Within vdW-DF, the Mo$_{\mathrm{Nb}}$ defect in RbB$_{2}$NbO$_{6}$ (space group Pmn2$_{1}$, orthorhombic) (1 out of 4) is found to have a calculated largest energy gap near the Fermi level of 2.350 eV and a calculated ε(lowest unoccupied) − ε(highest occupied) of 0.501 eV.
Within DFT (PBEsol), a (10-10) slab of Y$_{3}$Se$_{2}$ (space group R-3c, rhombohedral) (7.9 Å thick film) is found to have a DOS within ~0.2 eV of E$_{F}$ of 0.835 states/eV per atom.
A neutral Li interstitial in HfZr3O8 (space group I-42m) (24-atom cell) was studied in mBJ, where its M$_{tot}$ per cell equals 1 μB and its largest local spin magnetic moment μ$_{spin}$ equals 0.183 μB.
A (010) slab of Ni$_{2}$Cu$_{13}$ (space group P-1, triclinic) (10.7 Å thick film) was studied in HISS, where its E$_{vac}$ − E$_{F}$ equals 4.5 eV.
A (001) slab of TiPSe (space group Immm, orthorhombic) (12.0 Å thick film) was studied in v2-sregTM, where its calculated band gap equals 0.0 eV.
Within HSE06 hybrid DFT, the Pt$_{\mathrm{Ga}}$ defect in rock-salt GaTe (space group Fm-3m, cubic) (1 out of 27) (remark: doubtful) is found to have a substitutional energy of -1.0 eV.
Within r2SCAN meta-GGA, Al$_{3}$BAs$_{3}$P (space group Cm, monoclinic) is found to have a compression modulus of 89 GPa.
Within HISS, a (010) slab of Ba$_{2}$ThAg$_{2}$Se$_{5}$ (space group C2/m, monoclinic) (8.7 Å thick film) is found to have a calculated band gap of 2.6 eV.